According to r2SCAN meta-GGA, interstitial S in AuAl2 in Fm-3m (most stable site, S takes a site of Au and pushes that atom out, S next to 4 Al, host Au displaced off the lattice sites) has a shortest S-Al distance of 2.43 Å and a distance of S from the nearest ideal Au site (a vacated one) of 0.66 Å.